DFT results

1. Ca$_{3}$Mn$_{2}$Cu$_{2}$P$_{4}$ in P$\bar{3}$m1: r2SCAN formation energy per atom -0.99 eV per atom
2. Rb2SrPb2S4 in C2/m: r2SCAN+rVV10 formation energy per atom -1.26 eV per atom
3. Hf$_{2}$In$_{3}$ in P4/m: r2SCAN formation energy per atom -0.25 eV per atom
4. YGaAl$_{2}$ in Cmcm: r2SCAN formation energy per atom -0.40 eV per atom
5. Sm2Mn2Fe15 in R-3m: r2SCAN formation energy per atom 0.06 eV per atom
6. La$_{3}$Ni$_{2}$Ru$_{2}$P$_{4}$ in P$\bar{3}$m1: r2SCAN formation energy per atom -1.16 eV per atom
7. Cd$_{2}$As$_{3}$At in C2/c: r2SCAN+rVV10 formation energy per atom -0.24 eV per atom
8. V$_{2}$Ir$_{3}$Pt$_{3}$ in P$\bar{6}$m2: r2SCAN formation energy per atom -0.47 eV per atom
9. Pd2AgAl3 in P4/mmm: r2SCAN formation energy per atom -0.61 eV per atom
10. Na$_{3}$Pa$_{2}$ZrSe$_{6}$ in C2/m: r2SCAN formation energy per atom -1.53 eV per atom
11. monoclinic K2CeGe2O6 in C2/m: r2SCAN+U formation energy per atom -2.38 eV per atom
12. MgPd$_{2}$Al$_{9}$ in I4$_{1}$/amd: r2SCAN formation energy per atom -0.27 eV per atom
13. RbCuUSe$_{4}$ in P2$_{1}$/m: r2SCAN+rVV10 formation energy per atom -1.09 eV per atom
14. CuNbS$_{3}$ in Cmcm: r2SCAN formation energy per atom -0.82 eV per atom
15. Ag4SO4 in I-42m: r2SCAN formation energy per atom -0.72 eV per atom
16. C12H8O3 in P-1: r2SCAN+rVV10 formation energy per atom -0.22 eV per atom
17. Li$_{5}$CrI$_{8}$ in Cmmm: r2SCAN+U+rVV10 formation energy per atom -1.13 eV per atom
18. Cs2KRhOF5 in I4mm: r2SCAN formation energy per atom -2.40 eV per atom
19. Pd$_{6}$Au$_{2}$B in Fm$\bar{3}$m: r2SCAN formation energy per atom -0.21 eV per atom
20. Sr$_{2}$(PO$_{4}$)Cl in Pbcm: r2SCAN formation energy per atom -3.13 eV per atom
21. ordered Hf$_{1.5}$Zr$_{0.5}$InC in P3m1: r2SCAN formation energy per atom -0.82 eV per atom
22. CsBa(BH$_{4}$)$_{3}$ in P2$_{1}$2$_{1}$2: r2SCAN formation energy per atom -0.47 eV per atom
23. FeIr$_{3}$Al$_{4}$ in P4/mmm: r2SCAN formation energy per atom -0.84 eV per atom
24. Y2Ga3Al3 in Pmmm: r2SCAN formation energy per atom -0.48 eV per atom
25. RbKSnSe$_{2}$S in P$\bar{1}$: r2SCAN+rVV10 formation energy per atom -1.07 eV per atom
26. rhombohedral RbTl2TmCl6 in R-3: r2SCAN+rVV10 formation energy per atom -2.04 eV per atom
27. Zr8Co2Ni in C2/m: r2SCAN formation energy per atom -0.11 eV per atom
28. Hf$_{2}$ZrV$_{9}$ in R$\bar{3}$m: r2SCAN formation energy per atom 0.08 eV per atom
29. Ca$_{2}$YMg$_{2}$ in Cmmm: r2SCAN formation energy per atom -0.02 eV per atom
30. Hf$_{2}$PdSb in P2$_{1}$/m: r2SCAN formation energy per atom -0.59 eV per atom
31. K2TiSnO4 in Pmmn: r2SCAN formation energy per atom -2.30 eV per atom
32. Ti7Pd in I4/mmm: r2SCAN formation energy per atom -0.12 eV per atom